{"compound": "ordered Mg1.5Zn0.5In(001)", "space_group": "P4/mmm", "system": "outermost layer half a plane of Mg, subsurface In", "method": "r2SCAN", "azimuthally averaged tensile surface stress [N/m]": 0.2}
{"compound": "niobium nickel telluride NbNiTe2", "space_group": "Pmna", "method": "r²SCAN+rVV10", "electronic density of states N(EF) with SO coupling [per eV per atom]": 0.47}
{"compound": "Ca3Al3NbSi2O14", "space_group": "P321", "system": "Ca_i migration, ion charge: 2, path: the easiest that leads in all three directions", "method": "r²SCAN on a learned potential's paths", "migration barrier Em for 3D percolation [eV]": 0.94}
{"compound": "intermetallic Tm3Al2(001)", "space_group": "P42/mnm", "system": "outermost layer 2 Tm, subsurface Al and, on the other side, outermost layer Al, subsurface Tm", "method": "r2SCAN", "mean surface excess energy per unit area [J m⁻²]": 1.29, "mean direction-averaged surface stress (tensile positive) [N/m]": 0.9}
{"compound": "strontium magnesium germanide SrMgGe", "space_group": "Pnma", "system": "(100) face, outermost layer Sr, subsurface Mg", "method": "r2SCAN", "surface energy [J m⁻²]": 0.80}
{"compound": "beta-Ga2O3", "space_group": "C2/m", "system": "C on O's site next to Ge on Ga's site", "method": "r2SCAN", "remark": "C_O–Ge_Ga(+5) may not be converged; the host may rearrange around C_O–Ge_Ga(+5)", "complex binding energy (positive = bound) for (C_O-Ge_Ga)^5+ from C_O^4+ + Ge_Ga^1+ [eV]": -1.60}
{"compound": "theta-Al2O3", "system": "point defect V_Al, site 4i at 0.09 0 0.3", "method": "r²SCAN with HSE06 band edges", "emission FWHM at room temperature for electron capture in charge state -2 [eV]": 0.80}
{"compound": "zinc rhodium selenide ZnRh2Se4", "space_group": "Fd-3m", "system": "point defect Rh_i", "method": "r²SCAN with HSE06 band edges", "remark": "further charges may be stable", "E(0/1+) - E_VBM [eV]": 0.87, "E_CBM - E(0/1+) [eV]": 0.46}
{"compound": "CaCuBi", "space_group": "P63/mmc", "system": "(10-10) surface, ending in half a plane of Ca over CuBi", "method": "r²SCAN+rVV10", "azimuthally averaged tensile surface stress [N/m]": -0.1}
{"compound": "intermetallic Y6Zn23(100)", "space_group": "Fm-3m", "system": "outermost layer 4 Zn, subsurface Y and, on the other side, outermost layer 4 Zn, subsurface Y4Zn3", "method": "r2SCAN", "mean surface excess energy per unit area [J m⁻²]": 1.32, "mean direction-averaged surface stress (tensile positive) [N/m]": 0.3}
{"compound": "h-BN", "space_group": "P63/mmc", "system": "C on B's site next to a vacancy of N", "method": "r2SCAN", "remark": "C_B–v_N can rearrange into a lower defect", "E(1+/2+) - E_VBM [eV]": 0.57, "E(0/1+) - E_VBM [eV]": 1.93, "E(2-/0) - E_VBM [eV]": 3.31}
{"compound": "InAsO4·H2O(010)", "space_group": "P-1", "system": "outermost layer O, subsurface H", "method": "r2SCAN", "azimuthally averaged tensile surface stress [N/m]": 1.0}
{"compound": "monoclinic Nb6C5(131)", "system": "outermost layer Nb6C5, subsurface Nb6C5", "method": "r2SCAN", "azimuthally averaged tensile surface stress [N/m]": 3.9}
{"compound": "Na2MgSi5O12", "space_group": "P2/c", "system": "Mg on Na's site, site 2e at 0 0.05 0.25, in the growth that favours it most", "method": "r²SCAN with HSE06 band edges", "defect formation energy ΔHD,q (q = +1, EF = EV) [eV]": -3.14}
{"compound": "orthorhombic GeS2", "system": "point defect Cl_S, site 16b at 0.09 0.27 0.41, in the growth that favours it most", "method": "r²SCAN+rVV10 with HSE06 band edges", "formation energy (EF = Eg/2) [eV]": 0.94}
{"compound": "iron tantalum oxide FeTaO4", "space_group": "P2/c", "system": "(011) face, outermost layer O, subsurface Fe", "method": "r²SCAN+U", "atom-projected moment m of the Fe atoms closest to the surface [μ_B]": 3.77}